Computed values

Crystal	Symmetry	Case	Method	Remark	Result
LiS	P-1, triclinic	-	DFT (PBEsol)	without LO-TO splitting	top zone-centre optical mode 436 cm⁻¹
MnCo2Ga3	P4/mmm, tetragonal	-1.2% equibiaxial strain in (110)	HLE17	-	electronic density of states near the Fermi level (within about 0.2 eV) 0.559 states/eV per atom; near-E_F spin polarization -8.45 %; largest on-site spin moment 3.483 μB
Ti3ReAu2	P4/mmm	-	PET-OMat-S (machine-learned potential)	-	minimum optical phonon frequency ω_min at the Γ point (imaginary modes negative) 57.75 cm⁻¹
TiWMoIr	F-43m	-	r2SCAN meta-GGA	-	average volume per atom 15.2 A^3/atom
TiCo4Ag3	I4/mmm, tetragonal	-	r2SCAN meta-GGA	doubtful	minimum optical phonon frequency ω_min at the Γ point (imaginary modes negative) 89.78 cm⁻¹
Ru2AgCu3	Amm2, orthorhombic	at a pressure of 3 GPa	PET-OMat-S (machine-learned potential)	-	minimum optical phonon frequency ω_min at the Γ point (imaginary modes negative) 55.96 cm⁻¹
TiBiS2	P-6m2, hexagonal	+3.6% [11-20]/[0001] shear strain	SCAN	-	total magnetic moment per atom 0.23 μB per atom
brownmillerite-type Sr2In2O5	-	-	DFT (PBEsol)	without LO-TO splitting	top zone-centre optical mode 664 cm⁻¹
InAl7N5As3	Pm, monoclinic	-	r2SCAN meta-GGA	-	ΔE_f -0.69 eV/atom
CuAlSiSe4	I-4	-	r2SCAN meta-GGA	doubtful	m_e* 1.08 m0
Na2ThAs2	P-3m1, trigonal	+2.4% equibiaxial strain in (11-20)	DFT (PBEsol)	-	strain energy per atom 7.592 meV atom⁻¹; average in-plane stress (tensile positive) 1.880 GPa
Sr3Al2As3P	C2, monoclinic	ε_[100] = +1.2%, uniaxial	r2SCAN meta-GGA	-	average volume per atom 26.6 A^3/atom